{"compound": "Tm₂InSi₂", "space_group": "No. 127", "method": "r2SCAN", "formation energy per atom [eV per atom]": -0.71}
{"compound": "SrLaAsTe", "space_group": "No. 160", "method": "r2SCAN+rVV10", "formation energy per atom [eV per atom]": -1.86}
{"compound": "Li2SnO3", "space_group": "C2/c", "method": "r2SCAN", "formation energy per atom [eV per atom]": -2.06}
{"compound": "LaScSeS₂", "space_group": "No. 62", "method": "HSE06", "formation energy per atom [eV per atom]": -2.24}
{"compound": "TiTa₂Si₆", "space_group": "No. 21", "method": "r2SCAN+rVV10", "formation energy per atom [eV per atom]": -0.53}
{"compound": "PdHf₂Te₄", "space_group": "No. 156", "method": "r2SCAN+rVV10", "formation energy per atom [eV per atom]": -0.75}
{"compound": "AlTe", "space_group": "P63/mmc", "method": "r2SCAN+rVV10", "formation energy per atom [eV per atom]": -0.44}
{"compound": "GdNi4Al", "space_group": "Cmmm", "method": "r2SCAN", "formation energy per atom [eV per atom]": -0.47}
{"compound": "NiB32As32", "space_group": "P-43m", "method": "r2SCANh", "formation energy per atom [eV per atom]": -0.08}
{"compound": "Hf₄H", "space_group": "No. 156", "method": "r2SCAN", "formation energy per atom [eV per atom]": -0.09}
{"compound": "Ta₅Mo₂As₂", "space_group": "No. 139", "method": "r2SCAN+rVV10", "formation energy per atom [eV per atom]": -0.35}
{"compound": "RbCa2Ta3O10", "space_group": "P21/c", "method": "r2SCAN", "formation energy per atom [eV per atom]": -3.18}